tetragonal (P42/nmc) Hf0.5Zr0.5O2 with Sc on 6.25% of the cation sites, compensating vacancies on 1.56% of the O sites and uncompensated vacancies on 1.56% of the O sites, stress-free, one quasi-random Hf15Zr15Sc2O62 cell by r2SCAN+rVV10 (remark: not checked against measurements) -> min(a$_{pc}$, b$_{pc}$, c$_{pc}$) 5.065 Å, b$_{pc}$ (a$_{pc}$ ≤ b$_{pc}$ ≤ c$_{pc}$) 5.068 Å, long-axis lattice parameter of the pseudocubic cell 5.163 Å
t-HfO$_{2}$ (space group P42/nmc) co-doped with 12.5% Gd and 6.25% Ge on cation sites plus 3.12% compensating V_O per O site, stress-free, one quasi-random Hf26Gd4Ge2O62 cell by DFT (LDA) (remark: not checked against measurements; the tetragonal cell is distorted, and is tetragonal only on average) -> min(a$_{pc}$, b$_{pc}$, c$_{pc}$) 5.037 Å, b$_{pc}$ (a$_{pc}$ ≤ b$_{pc}$ ≤ c$_{pc}$) 5.075 Å, long-axis lattice parameter of the pseudocubic cell 5.078 Å
monoclinic HfO$_{2}$ (P21/c) with 3.12% of its metal sites occupied by Sn and 1.56% of its O sites empty, the vacancies being uncompensated, stress-free, one quasi-random Hf31SnO63 cell by hybrid DFT (HSE06) (remark: not checked against measurements) -> min(a$_{pc}$, b$_{pc}$, c$_{pc}$) 5.117 Å, b$_{pc}$ (a$_{pc}$ ≤ b$_{pc}$ ≤ c$_{pc}$) 5.181 Å, long-axis lattice parameter of the pseudocubic cell 5.303 Å
polar orthorhombic (Pca21) ZrO$_{2}$ with Al on 6.25% of the cation sites and compensating vacancies on 1.56% of the O sites, clamped to the polar phase's (111) plane at +1% biaxial strain, in its own lowest orientation, one quasi-random Zr30Al2O63 cell by DFT (LDA) (remark: not checked against measurements) -> min(a$_{pc}$, b$_{pc}$, c$_{pc}$) 5.013 Å, b$_{pc}$ (a$_{pc}$ ≤ b$_{pc}$ ≤ c$_{pc}$) 5.022 Å, long-axis lattice parameter of the pseudocubic cell 5.216 Å